Compound  System  Theory  Remark  Result
the Σ19 (331)[1-10] symmetric tilt grain boundary in rock-salt TiC  -  PBEsol  not checked against measurements  separation work 5.56 J m-2
coincidence interface of Ir(111) with N-terminated WC-type TaN(0001)  16:13 surface unit cells, twist angle 13.9°, in-plane strain in TaN of 2.7% and 2.7%  r2SCAN+rVV10  the same calculation in r2SCAN missed its lab check; an idealized interface; the parted face is only metastable  work of separation with each face keeping its interfacial atoms 3.68 J m-2
the Σ9 (114)[1-10] symmetric tilt grain boundary in CsCl-type RhAl  -  r²SCAN  not checked against measurements  separation work 3.68 J m-2
Σ27 (115)[1-10] symmetric tilt grain boundary in CsCl-type IrAl  -  PBEsol  not checked against measurements  separation work 4.01 J m-2
Σ51 (117)[1-10] symmetric tilt grain boundary in bcc Mo  -  r²SCAN  not checked against measurements  separation work 4.74 J m-2
C at 6.9 atoms per nm² sandwiched by CsCl-type NiAl(110) on either side  layers listed bottom to top, close-packed directions aligned  r²SCAN  this method missed its lab check; an idealized interface; a lower structure may exist  W_sep,min 2.63 J m-2
Σ5 (310)[001] symmetric tilt grain boundary in fluorite NiSi2  -  RPBE  not checked against measurements; the cut leaves faces that lie above the crystal's plain ones  separation work 1.79 J m-2
Al-terminated θ-CuAl₂(110)/N/Al₂-terminated θ-CuAl₂(110) junction with 3.3 N atoms/nm²  layers listed bottom to top, close-packed directions aligned  RPBE  the same calculation in r2SCAN missed its lab check; an idealized interface  W_sep,min 1.93 J m-2
the Σ5 (310)[001] symmetric tilt grain boundary in bcc Fe  -  RPBE  not checked against measurements  separation work 2.99 J m-2
the (102) twin boundary in monoclinic HfO2  -  r²SCAN  not checked against measurements  separation work 2.18 J m-2
Σ3 [11̄0] (441)/(225) asymmetric tilt boundary in CsCl-type RuAl  -  r²SCAN  not checked against measurements  separation work 3.93 J m-2
Σ9 (114)[1-10] symmetric tilt grain boundary in diamond-cubic C  -  HSE06  not checked against measurements; a lower structure may exist  separation work 8.26 J m-2
the Σ81 (778)[1-10] symmetric tilt grain boundary in bcc Ta  -  RPBE  not checked against measurements; a lower structure may exist; may depend on the cell's size  separation work 3.95 J m-2
symmetric tilt grain boundary on the (104) plane about the [010] axis in WSi₂ (C11b structure)  -  RPBE  not checked against measurements; the cut leaves faces that lie above the crystal's plain ones  separation work 3.27 J m-2
(11-22)[1-100] symmetric tilt grain boundary in AlB2-type TiB2  -  RPBE  not checked against measurements  separation work 4.00 J m-2
the C11b MoSi2(110) / 11.3 C atoms per nm² / C11b MoSi2(110) junction  listed from the bottom up, close-packed rows parallel  PBEsol  the same calculation in r2SCAN missed its lab check; an idealized interface; the parted faces rebuild; a lower structure may exist  W_sep,min 3.19 J m-2
the (22-45) twin boundary in WC-type MoP  -  PBEsol  not checked against measurements  separation work 3.34 J m-2
symmetric Σ19 [11̄0] (331) tilt boundary of BCC tungsten  -  PBEsol  not checked against measurements  separation work 5.08 J m-2
(213) twin grain boundary of β-Sn  -  r²SCAN  not checked against measurements; r2SCAN puts another bulk phase lower; a lower structure may exist; may depend on the cell's size  separation work 0.64 J m-2
Σ7 (321)[-111] symmetric tilt grain boundary in fcc Au  -  RPBE  not checked against measurements  separation work 1.01 J m-2
the (11-28)[1-100] symmetric tilt grain boundary in hcp Ru  -  PBEsol  not checked against measurements  separation work 4.87 J m-2
Σ17(410)[001] STGB in bcc Nb  -  PBEsol  not checked against measurements; the work of separation may be too high; may not be converged; may depend on the cell's size  separation work 4.05 J m-2
Σ13 (320)[001] symmetric tilt grain boundary in rock-salt HfN  -  r²SCAN  not checked against measurements; the work of separation may be too high; may not be converged  separation work 2.55 J m-2
the (10-15)[1-210] symmetric tilt grain boundary in hcp Zr  -  RPBE  not checked against measurements; the work of separation may be too high; may not be converged; may depend on the cell's size  separation work 2.53 J m-2